- otherwise clean GaAs(001) with the β2(2×4) reconstruction, reaction Al(CH3)2* → AlCH3* + CH3* (decomposition of an adsorbed fragment; the group's CH3 moves to a surface Ga atom that is two bonds from its site, and its Al atom bonds to a surface As atom that is bonded to its site) at a threefold atom at the trench's edge and the dimer atom that it bears (Ga-CH3 and As-Al(CH3)2), surface supercell of 2.55 nm²: rev-vdW-DF2//r2SCAN+rVV10 (remark: r2SCAN+rVV10 missed its lab check on barriers; the surface rearranged as it relaxed) Ea 1.13 eV, Ea,rev 0.55 eV
- amorphous In-Zn oxide (In:Zn = 2:1), O atom (bonded to 4 In; 2.98 Å from the defect) at interstitial H (charge +1; as a hydroxyl; nearest metals In at 2.5 Å, In at 2.6 Å, Zn at 2.7 Å, In at 2.8 Å and Zn at 2.9 Å): DFT (r2SCAN) (remark: such values missed their lab check; a learned potential made the glass) oxygen-17 quadrupolar coupling C_Q 3.82 MHz, asymmetry ηQ of the quadrupole coupling tensor 0.19
- HZO (HfZrO4) (Pc), Si_Hf–Mg_Hf pair, polar orthorhombic phase, Hf and Zr in alternate (001) planes, charge -1, spin 1/2, about C1 symmetry, nucleus: Hf with 7 O at 2.04 to 2.20 Å, 2.04 Å from the atom with the most spin: r2SCAN on HSE06 geometries (remark: this charge is never the stable one) atomic spin population (Voronoi partitioning) -0.017 electrons
- Si(100)-2×1 surface saturated with H–Si–Si–OH dimers, all oriented the same way within a row, C atom (in a molecule with no bond to the surface; bonded to 3 H and C; one of 3 alike) of intact adsorbed NEt3, θ = 0.85 nm⁻²: r2SCAN ΔSCF on r2SCAN+rVV10 geometries (remark: the surface is metastable, as it has a lower form) BE(C 1s) relative to E_vac of the surface prior to adsorption (single-line experimental calibration) 289.72 eV
- wurtzite GaN with Fe on 16.7% of the cation sites, stress-free, one quasi-random Ga40Fe8N48 cell, single domain: hybrid DFT (HSE06) (remark: the same calculation in r2SCAN+rVV10 missed its lab check; an electronic state is unsure) d33 2.9 pm/V, d31 -1.4 pm/V, d15 -2.6 pm/V, effective d33,f of a film clamped by its substrate, along c 2.05 pm/V
- wurtzite gallium nitride, Hg_Ga center, charge +1, spin 1, about Cs symmetry, nucleus: N with 3 Ga at 1.95 to 1.96 Å and 1 Hg at 2.29 Å, with the most spin, mean of 2 alike: hybrid DFT (HSE06) l = 1 component of the spin population in the atom's PAW sphere 0.380 electrons
- rutile SnO2 (P42/mnm), Al on Sn's site next to Al on Sn's site, charge -1, spin 1/2, about Cs symmetry, nucleus: Sn with 6 O at 2.04 to 2.21 Å, 2.21 Å from the atom with the most spin: hybrid DFT (HSE06) (remark: the isotropic part lacks core polarization) a_iso(¹¹⁹Sn) 138 MHz, ¹¹⁹Sn dipolar hyperfine coupling T (A∥ = a_iso + 2T) 7.80 MHz
- tungstenite (tungsten disulfide) (P63/mmc), H_i–Mo_W pair, 2H polytype, at the measured lattice, charge -1, atom: Mo with 6 S at 2.37 to 2.73 Å, part of the defect: HSE06 ΔSCF on r2SCAN geometries (remark: such values missed their lab check, which had only other elements) Mo 3d BE shift referenced to the molybdenum-on-tungsten defect with charge 0 -1.35 eV
- zinc-blende SiGe (F-43m), O_i–Ga_Si pair, alloy with long-range order, defect charge -1, defect symmetry Cs: PBEsol at r2SCAN's lattice O–Si bond length at the defect (64-site supercell, single k-point) 1.626 Å
- AlN(0001), with three F for every four top Al atoms, C atom (in C2H6In; bonded to 3 H and In, and to Al of the surface) of reacted InMe3 (split into C2H6In (on Al and F) and CH3 (on Al)), coverage 1.00 per nm²: PBEsol ΔSCF on r2SCAN+rVV10 geometries (remark: not checked against measurements; the slab has an unscreened polarization field; other products may be lower) shift in carbon 1s binding energy from that of carbon bonded to 3 H and In in trimethylindium vapour 1.07 eV
- h-BN (P63/mmc), B on N's site, net spin 0 μB at charge 0 and 1 μB at charge -1: hybrid DFT (HSE06) (remark: such values missed their lab check) luminescence band width at 0 K for capture of an electron by the defect with charge 0 0.43 eV, spectral width of the emission at T = 0 K (h⁺ capture, initial q = -1) 0.45 eV
- a-InGaZnO4 functionalized with OH at 6.9 groups/nm², Hf atom (in C6H17HfN2O; bonded to O and 2 N, and to 3 O of the surface) of the adsorbed product of the step O-Hf(NEtMe)3* + H2O → O-Hf(NEtMe)2(OH)* + HNEtMe (earlier: Hf(NEtMe)4 binds at O-H and loses NEtMe as HNEtMe), θ = 0.86 nm⁻²: HSE06 ΔSCF on r2SCAN+rVV10 geometries (remark: not checked against measurements; one small patch, and a learned potential made the glass; the surface is metastable, as it has a lower form; the product may have lower forms; less sure for a transition metal in a compound) chemical shift of the Hf 4f7/2 binding energy relative to hafnium bonded to 4 nitrogen atoms in gaseous tetrakis(ethylmethylamido)hafnium 0.28 eV
- Se-doped AlP (F-43m, 3.8×10²⁰ cm⁻³, 1.56% of P sites substituted), periodic neutral impurities, r2SCAN lattice of the undoped host, spin-orbit coupling neglected: LAK on r2SCAN geometries (remark: not checked against measurements) rms electron–impurity matrix element times supercell volume at momentum transfer 1.15 Å⁻¹, 0.00 eV from the band edge 89 eV Å³
- monoclinic hafnium oxide (P21/c), Zr_Hf–N_O pair, charge +2, spin 1/2, on the O site with 3 Hf at a mean 2.08 Å, about C1 symmetry, nucleus: O with 1 Zr at 2.07 Å and 2 Hf at 2.08 to 2.15 Å, 2.62 Å from the atom with the most spin: hybrid DFT (HSE06) l = 1 component of the spin population in the atom's PAW sphere 0.025 electrons
- initial complex of TaH2I3 with AlH3 on the gas-phase ligand-exchange pathway to TaH3I2 + AlH2I, spin singlet: ωB97X-D3(BJ) ΔS with respect to the free reactants at 298 K and 1 bar -153.5 J/(mol K), d(Ta–Al) of the additional bond between the reactants 2.84 Å, Mayer bond order (MBO) of the additional Ta–Al bond linking the reactants 0.38, d(H–Al) of the additional bond between the reactants 1.75 Å, Mayer bond order (MBO) of the additional H–Al bond linking the reactants 0.36, q_Hirshfeld (first reactant fragment) 0.04 e
- BAs (space group F-43m) doped with Ge to 2.3×10²¹ cm⁻³ (6.25% substitution of B), periodic neutral impurities, r2SCAN lattice of the undoped host, spin-orbit coupling neglected: HSE06 on r2SCAN geometries (remark: not checked against measurements) EF relative to the CB edge (undoped host, equal number of excess electrons, jellium countercharge) 0.459 eV
- amorphous indium gallium oxide with an atomic In:Ga ratio of 1:1, O atom (bonded to 3 In and 1 Ga at 1.92 to 2.49 Å), quenched structure 6, no defects: r2SCAN with semicore states (remark: such values missed their lab check; a learned potential made the glass; the sign means little, as η is near 1) oxygen-17 quadrupolar coupling C_Q 2.59 MHz
- P on In's site near the interface of Al2O3 on In-terminated InP(001), 8.6 Å into the InP from interface 2, the lower cation-terminated (001) face of InP against Al2O3, at a site bonded to 4 P: hybrid DFT (HSE06) (remark: one site in one model) spin-only total magnetic moment of the supercell, charge state -1 1 Bohr magnetons, length of the shortest bond formed by the P atom, with P, in the -1 charge state 2.280 Å, intrinsic atomic orbital (IAO) partial charge of P in charge state -1 0.01 e, largest local magnetic moment by Hirshfeld analysis, on P, charge state -1 0.30 Bohr magnetons
- the reaction Rh(CH2CHCHCH2)(Cp)* → Rh(CH2CHCHCH2)* + (Cp)* on Rh(111) precovered with 5.7 NH per nm², 1.57 nm² cell: RPBE//rev-vdW-DF2 ETS − E(gas-phase reactant) 1.62 eV, ΔEa,app (covered − clean), with gas-phase reference states 2.22 eV
- Nb_5 on the Ru(0001) surface with θ_H = 1 ML in fcc hollows: r2SCAN+rVV10 (remark: this method missed its lab check; reactions weren't searched for, so a lower one may exist) energy of the configuration with broken surface bonds relative to the lowest-energy intact one -5.77 eV
- α-quartz silica (P3221), Mg_Si–B_Si pair, charge-state-specific ground-state geometry: DFT (r2SCAN) (remark: not checked against measurements) relaxation volume for q = -2, EF at the VBM 5.1 Å^3, V_rel (q = -2, EF = CBM) -24.7 Å^3
- amorphous indium zinc oxide with an atomic In:Zn ratio of 1:2, In atom (bonded to 6 O; 3.42 Å from the defect) at interstitial H (charge +1; as a hydroxyl; nearest metals Zn at 2.3 Å, In at 2.5 Å, In at 2.6 Å, In at 2.8 Å and In at 2.9 Å): DFT (r2SCAN) (remark: such values missed their lab check, which had only other elements; a learned potential made the glass) ¹¹⁵In quadrupolar coupling constant C_Q -142 MHz, asymmetry ηQ of the quadrupole coupling tensor 0.55
- ZnTe (space group F-43m) doped with Li to 1.1×10²¹ cm⁻³ (6.25% substitution of Zn), periodic doping, neutral charge state, lattice vectors held at pristine r2SCAN+rVV10 values, SOC off: TASK on r2SCAN geometries (remark: not checked against measurements) VBM position above EF 0.239 eV, EC − EF 2.955 eV
- hexagonal lanthanum oxide, C_O center, net spin moment: 0 μB for charge +4, 1 μB for charge +3, metastable defect configuration for charge +3: DD-r2SCAN (remark: it has rearranged away from the named sites; one charge is never the lowest (negative U); from an extrapolated curve; such barriers missed their lab check, and real ones can be far lower) classical e⁻ capture barrier (CCD curve crossing, q_initial = +4) 0.39 eV
- RuTi (Pm-3m), interstitial Cl, under 1 bar of Cl2, if no compound forms: DFT (r2SCAN) (remark: not checked against measurements) log10 of the chlorine solubility (atoms per host atom) at 100 °C -73.9, log10 of the chlorine solubility (atoms per host atom) at 400 °C -43.1, log10 of the chlorine solubility (atoms per host atom) at 800 °C -28.8
- 4H-SiC (P63mc), O on C's site next to Ti on Si's site, 4H polytype, charge -1, spin 1/2, on the hexagonal site of C and the quasi-cubic site of Si, about Cs symmetry, nucleus: Si with 4 C at 1.85 to 1.89 Å, 2.93 Å from the atom with the most spin, mean of 2 alike: hybrid DFT (HSE06) (remark: the isotropic part lacks core polarization) ²⁹Si isotropic hf coupling (Axx + Ayy + Azz)/3 -22.4 MHz, b(²⁹Si) (A∥ = a + 2b) -0.82 MHz
- thermal ALD of MoSi2 on Si-terminated hexagonal MoSi2(10-11) from MoH2Cp2, then SiH4, doses: 10 Pa for 2 s then 100 Pa for 10 s, with 5 s purges: a mean-field microkinetic model on r2SCAN+rVV10//rev-vdW-DF2 (worse than guessing on published processes) (remark: this model missed its lab check; growth from the precursor alone may be false; the model has no sink for the precursor's carbon, so any that stays limits growth; saturation is unsure, as dense layers rebuild the surface; no growth of MoSi2, with solid SiC favoured; that may be false, as this functional puts deposition too far uphill; not yet steady) net Mo atom uptake per ALD cycle at 400 °C 0.016 atoms/nm², net Si atom uptake per ALD cycle at 400 °C 0.031 atoms/nm²
- atomic fluorine adsorbed on iridium (100): rev-vdW-DF2 ΔE_ZPE upon adsorption 0.04 eV, adsorbate net charge from Bader charge analysis -0.59 e, work function shift on adsorption at 1 adsorbate per 1.19 nm² 0.11 eV, highest harmonic wavenumber of the adsorbate 366 1/cm
- bilayer of GaSe-type In2SSe (Se-In-In-S from the bottom) on GaSe-type In2SSe (S-In-In-Se from the bottom) with its upper layer shifted 1/6 of the cell's long diagonal from AbbA AccA stacking, sites lettered from the bottom, anions in capitals, AbbA BaaB is at 1/3: r2SCAN+rVV10 (remark: not checked against measurements) stacking energy relative to AbbA BaaB 49.21 meV per unit cell, perpendicular distance between facing atomic planes of neighbouring layers 3.553 Å
- a-InGaZnO (In:Ga:Zn = 1:3:6), O atom (bonded to 1 In, 1 Ga and 1 Zn at 1.85 to 2.05 Å), quenched structure 6, no defects: LAK on r2SCAN geometries (remark: such values missed their lab check; a learned potential made the glass) oxygen-17 quadrupolar coupling C_Q 4.93 MHz
- Ge(100)-p(2×2) (clean, buckled dimers), I atom (bonded to Hf) of intact adsorbed HfI4, θ = 0.78 nm⁻²: PBEsol ΔSCF on r2SCAN+rVV10 geometries (remark: not checked against measurements; less sure, as electrons probably drifted into a level that the hole pulls down; a charge-transfer final state, so the main line may lie higher) I 3d5/2 binding energy shift relative to I bonded to Hf in gas-phase HfI4 -1.81 eV
- α-Al2O3 (R-3c), Cl on O's site next to La on Al's site, in its lowest form at each charge: hybrid DFT (HSE06) (remark: not checked against measurements) ΔE^f (q = +1, EF = Ev, hydrostatic, ΔV/V0 = -1.5%) 697 meV, ΔE^f (q = +1, EF = Ev, hydrostatic, ΔV/V0 = +1.5%) -680 meV, formation energy at -2% (001) biaxial strain relative to the unstrained crystal, charge state +1, Fermi level at the valence band maximum 1841 meV, formation energy at +2% (001) biaxial strain relative to the unstrained crystal, charge state +1, Fermi level at the valence band maximum -1514 meV, change in defect formation energy at -1% strain under uniaxial stress along [100] for charge state +1, most favorable orientation, Fermi level at the VBM 300 meV, change in defect formation energy at +1% strain under uniaxial stress along [100] for charge state +1, most favorable orientation, Fermi level at the VBM -287 meV